DFT results

## Co7In14Zr9 (space group Fm-3m, #225)
DFT-r2SCAN results
In 5p electron count per atom (filled states): 2.2
occupied In 5p band center relative to the Fermi level: -3.13 eV

## Cu2La2O2SeTe (space group P4mm, #99)
DFT-r2SCAN results
La 5d electron count per atom (filled states): 1.3
band center ε_5d − E_VBM of occupied La states: -4.23 eV
La 4f electron count per atom (filled states): 0.2
band center ε_4f − E_VBM of occupied La states: -3.24 eV
Cu 3d electron count per atom (filled states): 9.8
band center ε_3d − E_VBM of occupied Cu states: -2.33 eV

## CoGe3Ni12 (space group P4/mmm, #123)
DFT-r2SCAN results
Co 3d electron count per atom (filled states): 7.6
occupied Co 3d band center relative to the Fermi level: -3.05 eV
Ni 3d electron count per atom (filled states): 8.9
occupied Ni 3d band center relative to the Fermi level: -2.16 eV
Ge 4s electron count per atom (filled states): 1.5
occupied Ge 4s band center relative to the Fermi level: -9.89 eV

## C11H12Cl2 (space group P-1)
r2SCAN+rVV10 results
C 2p electron count per atom (filled states): 3.1
H 1s electron count per atom (filled states): 0.7
band center ε_1s − E_VBM of occupied H states: -4.78 eV
Cl 3p electron count per atom (filled states): 5.1
band center ε_3p − E_VBM of occupied Cl states: -2.77 eV

## F8IK3 (space group I4/mmm, #139)
DFT-r2SCAN results
K 3p electron count per atom (filled states): 6.0
band center ε_3p − E_VBM of occupied K states: -10.03 eV
I 5p electron count per atom (filled states): 1.8
band center ε_5p − E_VBM of occupied I states: -5.71 eV
F 2p electron count per atom (filled states): 5.6
band center ε_2p − E_VBM of occupied F states: -2.14 eV

## Y2PdCu3Al4 (space group P-4m2)
DFT-r2SCAN results
Y 4d electron count per atom (filled states): 2.1
occupied Y 4d band center relative to the Fermi level: -2.13 eV
Pd 4d electron count per atom (filled states): 9.3
occupied Pd 4d band center relative to the Fermi level: -3.74 eV
Cu 3d electron count per atom (filled states): 9.7
occupied Cu 3d band center relative to the Fermi level: -3.55 eV

## Co2LaZn (space group Pmma, #51)
DFT-r2SCAN results
La 5d electron count per atom (filled states): 2.7
occupied La 5d band center relative to the Fermi level: -2.19 eV
La 4f electron count per atom (filled states): 0.2
occupied La 4f band center relative to the Fermi level: -1.57 eV
Co 3d electron count per atom (filled states): 7.8
occupied Co 3d band center relative to the Fermi level: -2.72 eV

## Ba8PdAu3 (space group R-3m)
r2SCAN+rVV10 results
Ba 5p electron count per atom (filled states): 6.0
occupied Ba 5p band center relative to the Fermi level: -14.47 eV
Pd 4d electron count per atom (filled states): 9.7
occupied Pd 4d band center relative to the Fermi level: -3.05 eV
Au 5d electron count per atom (filled states): 9.8
occupied Au 5d band center relative to the Fermi level: -4.95 eV

## BiIn2Mg4 (space group Cmcm, #63)
DFT-r2SCAN results
In 5s electron count per atom (filled states): 1.5
occupied In 5s band center relative to the Fermi level: -5.35 eV
In 5p electron count per atom (filled states): 2.9
occupied In 5p band center relative to the Fermi level: -2.63 eV
Bi 6s electron count per atom (filled states): 1.9
occupied Bi 6s band center relative to the Fermi level: -11.07 eV

## Sc10Bi3Te3 (space group P-62m)
DFT-r2SCAN results
Sc 3d electron count per atom (filled states): 2.1
occupied Sc 3d band center relative to the Fermi level: -1.68 eV
Bi 6s electron count per atom (filled states): 1.6
occupied Bi 6s band center relative to the Fermi level: -11.87 eV
Bi 6p electron count per atom (filled states): 3.9
occupied Bi 6p band center relative to the Fermi level: -3.47 eV

## dugganite-type Mn3O14P2Pb3Te
r2SCAN+U results
P 3p electron count per atom (filled states): 1.1
band center ε_3p − E_VBM of occupied P states: -6.05 eV
Te 5s electron count per atom (filled states): 0.7
band center ε_5s − E_VBM of occupied Te states: -10.46 eV
Te 5p electron count per atom (filled states): 1.2
band center ε_5p − E_VBM of occupied Te states: -6.38 eV

## Ga4La3Pd4 (space group Immm, #71)
DFT-r2SCAN results
La 5d electron count per atom (filled states): 2.1
occupied La 5d band center relative to the Fermi level: -2.64 eV
La 4f electron count per atom (filled states): 0.2
occupied La 4f band center relative to the Fermi level: -2.04 eV
Pd 4d electron count per atom (filled states): 9.2
occupied Pd 4d band center relative to the Fermi level: -3.52 eV

## Ga3RhY2 (space group P63/mmc, #194)
DFT-r2SCAN results
Y 4d electron count per atom (filled states): 2.1
occupied Y 4d band center relative to the Fermi level: -2.49 eV
Rh 4d electron count per atom (filled states): 8.3
occupied Rh 4d band center relative to the Fermi level: -2.88 eV
Ga 4s electron count per atom (filled states): 1.0
occupied Ga 4s band center relative to the Fermi level: -7.02 eV

## MgTiPd4Zn2 (space group P4/mmm)
DFT-r2SCAN results
Ti 3d electron count per atom (filled states): 2.8
occupied Ti 3d band center relative to the Fermi level: -2.39 eV
Pd 4d electron count per atom (filled states): 9.5
occupied Pd 4d band center relative to the Fermi level: -3.57 eV
Zn 3d electron count per atom (filled states): 10
occupied Zn 3d band center relative to the Fermi level: -7.41 eV

## OS3Sc8Se4 (space group R-3m, #166)
DFT-r2SCAN results
S 3p electron count per atom (filled states): 4.7
occupied S 3p band center relative to the Fermi level: -6.00 eV

## B3Cd4O10Yb (space group Cm, #8)
DFT-r2SCAN results
B 2p electron count per atom (filled states): 1.1
band center ε_2p − E_VBM of occupied B states: -4.61 eV
O 2p electron count per atom (filled states): 5.1
band center ε_2p − E_VBM of occupied O states: -2.83 eV

## K3LuO8V2 (space group P21/m, #11)
DFT-r2SCAN results
V 3d electron count per atom (filled states): 3.0
band center ε_3d − E_VBM of occupied V states: -2.75 eV
O 2p electron count per atom (filled states): 4.9
band center ε_2p − E_VBM of occupied O states: -1.65 eV

## Cl6LiTl2U (space group P21/c, #14)
r2SCAN+U results
Cl 3p electron count per atom (filled states): 5.5
band center ε_3p − E_VBM of occupied Cl states: -4.11 eV

## LiZr4S8 (space group F-43m)
DFT-r2SCAN results
Zr 4d electron count per atom (filled states): 2.6
S 3p electron count per atom (filled states): 4.7
occupied S 3p band center relative to the Fermi level: -3.90 eV

## Y2H2S (space group P-3m1)
DFT-r2SCAN results
Y 4d electron count per atom (filled states): 2.1
occupied Y 4d band center relative to the Fermi level: -3.82 eV
H 1s electron count per atom (filled states): 1.2
occupied H 1s band center relative to the Fermi level: -5.76 eV
S 3p electron count per atom (filled states): 4.7
occupied S 3p band center relative to the Fermi level: -5.29 eV

## yttrium indium oxide (YInO3) (space group P63cm, #185)
DFT-r2SCAN results
Y 4d electron count per atom (filled states): 1.1
band center ε_4d − E_VBM of occupied Y states: -2.02 eV
In 5s electron count per atom (filled states): 0.6
band center ε_5s − E_VBM of occupied In states: -4.66 eV
In 5p electron count per atom (filled states): 0.7
band center ε_5p − E_VBM of occupied In states: -2.82 eV

## LuPt2Si2 (space group P4/nmm)
DFT-r2SCAN results
Lu 5d electron count per atom (filled states): 2.2
occupied Lu 5d band center relative to the Fermi level: -3.31 eV
Lu 4f electron count per atom (filled states): 14
occupied Lu 4f band center relative to the Fermi level: -5.45 eV
Pt 5d electron count per atom (filled states): 8.9
occupied Pt 5d band center relative to the Fermi level: -4.80 eV

## C26H26BrN3O3 (space group P1, #1)
r2SCAN+rVV10 results
C 2p electron count per atom (filled states): 2.7
band center ε_2p − E_VBM of occupied C states: -4.76 eV
H 1s electron count per atom (filled states): 0.7
band center ε_1s − E_VBM of occupied H states: -5.03 eV
O 2p electron count per atom (filled states): 4.4
band center ε_2p − E_VBM of occupied O states: -3.78 eV

## CdCsF6Sr (space group Imma, #74)
DFT-r2SCAN results
Cs 5p electron count per atom (filled states): 6.0
band center ε_5p − E_VBM of occupied Cs states: -4.42 eV
Cd 4d electron count per atom (filled states): 9.7
band center ε_4d − E_VBM of occupied Cd states: -5.71 eV
F 2p electron count per atom (filled states): 5.7
band center ε_2p − E_VBM of occupied F states: -1.43 eV

## FeNb2VSe10 (space group Pm)
r2SCAN+rVV10 results
Fe 3d electron count per atom (filled states): 6.4
occupied Fe 3d band center relative to the Fermi level: -3.52 eV
Nb 4d electron count per atom (filled states): 4.0
V 3d electron count per atom (filled states): 3.8
occupied V 3d band center relative to the Fermi level: -2.05 eV
Se 4p electron count per atom (filled states): 4.3

## La3O8Rb4Tl (space group R-3m, #166)
DFT-r2SCAN results
Rb 4p electron count per atom (filled states): 5.9
band center ε_4p − E_VBM of occupied Rb states: -9.98 eV
Tl 6s electron count per atom (filled states): 0.9
band center ε_6s − E_VBM of occupied Tl states: -4.65 eV
Tl 6p electron count per atom (filled states): 0.8
band center ε_6p − E_VBM of occupied Tl states: -1.91 eV

## CCaNiRh2 (space group P4/mmm, #123)
DFT-r2SCAN results
Ni 3d electron count per atom (filled states): 8.8
occupied Ni 3d band center relative to the Fermi level: -1.86 eV
Rh 4d electron count per atom (filled states): 8.3
occupied Rh 4d band center relative to the Fermi level: -2.65 eV
C 2p electron count per atom (filled states): 3.3
occupied C 2p band center relative to the Fermi level: -5.57 eV

## Ag4Ba2Bi3Sn (space group P-4m2, #115)
r2SCAN+rVV10 results
Sn 5p electron count per atom (filled states): 3.0
occupied Sn 5p band center relative to the Fermi level: -2.43 eV
Bi 6s electron count per atom (filled states): 1.8
occupied Bi 6s band center relative to the Fermi level: -11.01 eV
Bi 6p electron count per atom (filled states): 4.1
occupied Bi 6p band center relative to the Fermi level: -2.45 eV

## EuKO6RaW (space group F-43m, #216)
DFT-r2SCAN results
W 5d electron count per atom (filled states): 3.0
band center ε_5d − E_VBM of occupied W states: -4.19 eV
O 2p electron count per atom (filled states): 5.0
band center ε_2p − E_VBM of occupied O states: -2.20 eV

## In2Ni2Zn (space group P-3m1, #164)
DFT-r2SCAN results
In 5p electron count per atom (filled states): 2.4
occupied In 5p band center relative to the Fermi level: -3.46 eV

## CdO6PbY2 (space group R3, #146)
DFT-r2SCAN results
Cd 4d electron count per atom (filled states): 10
band center ε_4d − E_VBM of occupied Cd states: -6.04 eV
O 2p electron count per atom (filled states): 5.0
band center ε_2p − E_VBM of occupied O states: -1.48 eV

## YAuSnS3 (space group Pnma)
DFT-r2SCAN results
Y 4d electron count per atom (filled states): 1.7
Au 5d electron count per atom (filled states): 9.5
band center ε_5d − E_VBM of occupied Au states: -4.12 eV
Sn 5s electron count per atom (filled states): 1.8
band center ε_5s − E_VBM of occupied Sn states: -5.88 eV
Sn 5p electron count per atom (filled states): 1.7